First-principles data

## CaNi4Ge6(0 0 1) surface (I-42m), 13.1 Å thick film
BLYP results
N(E) within ~0.2 eV of EF: 0.445 states/eV per atom

## ScPtPd2 (P4/mmm), neutral antisite Pt on the Pd sublattice, 32-atom supercell, referenced to the pure elements
BEEF-vdW results
remark: doubtful: it includes the strain energy of another functional's geometry
formation enthalpy: -0.23 eV

## RhCo3Ni2Al6(0 0 1) surface (C2/m), 18.3 Å thick film
GGA-PBEsol results
calculated energy gap: 0.00 eV

## barium magnesium fluoride (BaMgF4) (Cmcm), (0 1 0) surface, 21.6 Å thick film
r²SCAN results
surface energy γ: 0.34 J m-2

## Ti6PdAu (Pm-3)
DFT-LDA results
N(E) within ~0.4 eV of EF: 1.272 states/eV per atom

## CuAg3TiTe4 (I222)
PET-OMat-S (machine-learned potential) results
transverse wave speed cT in a polycrystalline solid: 1.533 km/s
θD from elastic constants: 167.5 K

## lanthana (La2O3) (R-3c), (0001) surface, 7.7 Å thick film
r²SCAN results
electron affinity (EA): 0.62 eV
experimental value: La2O3 (P-3m1): electron affinity = 1.9 eV

## Mn4Co5Ni (P4/mmm)
PET-OMat-S (machine-learned potential) results
E_f: 0.00 eV/atom

## Ta3Nb4Rh(1 1 0) surface (P4/mmm), 11.5 Å thick film
HISS results
remark: doubtful: it includes the strain energy of another functional's geometry
surface energy γ: 2.62 J m-2

## V4MoIr5(1 1 0) surface (P4/mmm), 3.9 Å thick film
r²SCAN results
remark: doubtful
N(E) within ~0.2 eV of EF: 1.102 states/eV per atom

## Al4PAsSb2 (P3m1)
optB88-vdW results
hole effective mass (harmonic mean over directions): 0.276 mₑ

## SrBi2O6 (P-31m), substitutional P impurity at the O site, 1-in-18 replacement
HSE results
remark: doubtful: it includes the strain energy of another functional's geometry
energy of substitution: 2.11 eV

## InVCGe (R3m), nanosheet, 1-layer
r2SCAN+rVV10 results
calculated energy gap: 0.00 eV

## Pb3Sn2S3Se2(1 1 0) surface (I4mm), 11.8 Å thick film
GAM results
VBM depth below vacuum: 4.20 eV

## Ge2Mg2S3Te (Cm)
M11-L results
calculated energy gap: 1.74 eV

## Rb2TiCl4Br2(1 0 0) surface (I4/mmm), 10.7 Å thick film
r²SCAN results
VBM depth below vacuum: 7.01 eV